Computed values

[r2SCAN+rVV10] free-standing ZrO2 slab (parent phase: monoclinic P21/c, orientation: (-101), cation layers: 10), bare (remark: the same calculation in HSE06 missed its lab check; the k-mesh can miss a band edge): ionisation energy (from the bulk band edge, mean of both faces) = 6.56 eV
[r2SCAN+rVV10] free-standing Hf0.5Zr0.5O2 slab (parent phase: monoclinic P21/c, orientation: (011), cation layers: 8), Hf and Zr in alternate planes, at +3% biaxial strain, bare (remark: the same calculation in HSE06 missed its lab check; the k-mesh can miss a band edge): ionisation energy (from the bulk band edge, face with the higher vacuum level) = 6.25 eV, ionisation energy (from the bulk band edge, face with the lower vacuum level) = 6.18 eV
[r2SCAN+rVV10] Pca2_1 HfO2 (001) slab in vacuum (4 cation layers), polar axis c, in-plane lattice relaxed, with areas as cut, bare, faces named by its polarization as cut (remark: not checked against measurements; the film left that phase as it relaxed, and what it became depends on the search; the k-mesh can miss a band edge): ionisation energy (polarization's positive face) = 8.45 eV, ionisation energy (polarization's negative face) = 8.45 eV, electron affinity (polarization's positive face) = 3.50 eV, electron affinity (polarization's negative face) = 3.50 eV, theoretical band gap (counting any surface states) = 4.94 eV